DFT results

DFT-PBEsol predicts that B on the Si site (site 2 of 2) in GeN4Si2 (Cc) (1 of 8 replaced) (remark: doubtful) has a M_tot per cell of 1.001 Bohr magnetons.